Simulation summary

According to PET-MAD-S 1.6 (machine-learned potential), ordered In0.4Ga0.2Al0.4N (Cm) has a shear modulus (Hill average) of 93.39 GPa, a Young's modulus (Hill average) of 238.1 GPa, a highest zone-centre vibration of the computed cell of 745.7 cm⁻¹, an energy of mixing from Ga3Al2N5 and In3Al2N5 in the Imm2 structure of 10.08 meV/atom, a Poisson's ratio (Hill average) of 0.275 and a Vickers hardness (empirical estimate) of 14.10 GPa. At the Stillinger-Weber (force field) level, Cd3Zn2SeS3Te (Cm) shows a shear modulus (Hill average) of 33.44 GPa, a Young's modulus (Hill average) of 86.02 GPa, a highest zone-centre vibration of the computed cell of 424.8 cm⁻¹, an energy of mixing from Cd3Zn2Se4Te and Cd3Zn2S4Te in the Imm2 structure of 5.495 meV/atom, a Poisson's ratio (Hill average) of 0.286 and a longitudinal speed of sound in a polycrystal of 4.663 km/s. According to PBEsol, Cu2GeSSe2 (Cmc2_1) has a shear modulus (Hill average) of 30.79 GPa, a Young's modulus (Hill average) of 81.14 GPa, a Poisson's ratio (Hill average) of 0.318, a longitudinal speed of sound in a polycrystal of 4.622 km/s, a transverse speed of sound in a polycrystal of 2.389 km/s and an elastic Debye temperature of 293.4 K. According to PET-OMat-S+D3(BJ) (machine-learned potential), AuClS2 (C222_1) has a shear modulus (Hill average) of 8.15 GPa, a Young's modulus (Hill average) of 21.39 GPa and a Poisson's ratio (Hill average) of 0.312. According to PET-OMAD-S+D3(BJ) (machine-learned potential), Cl3P (P-1) has a shear modulus (Hill average) of 4.35 GPa, a Young's modulus (Hill average) of 11.01 GPa and a Poisson's ratio (Hill average) of 0.265. According to PET-OMat-S (machine-learned potential), As2B5Sb3 (Imm2) has a shear modulus (Hill average) of 90.81 GPa, a Young's modulus (Hill average) of 211.9 GPa, a Poisson's ratio (Hill average) of 0.167, a Vickers hardness (empirical estimate) of 13.71 GPa, a longitudinal speed of sound in a polycrystal of 6.307 km/s and a transverse speed of sound in a polycrystal of 3.988 km/s. At the MACE-MPA-0 (machine-learned potential) level, V6Sn2O (P-3m1) (remark: doubtful: it relaxed to a cell whose proportions differ from the given one's by over 8%) shows a shear modulus (Hill average) of 44.94 GPa, a Young's modulus (Hill average) of 119.0 GPa, an elastic constant C11 of 172.3 GPa, an elastic constant C12 of 95.01 GPa, an elastic constant C13 of 78.58 GPa and an elastic constant C33 of 165.7 GPa. At the PBEsol level, K3Ag2AuCl6 (C2/m) shows a shear modulus (Hill average) of 1.32 GPa, a Young's modulus (Hill average) of 3.80 GPa, a highest zone-centre vibration of the computed cell of 347.6 cm⁻¹, an energy of mixing from KAuCl2 and KAgCl2 in the C2/m structure of -1.036 meV/atom, a Poisson's ratio (Hill average) of 0.439 and a longitudinal speed of sound in a polycrystal of 2.087 km/s.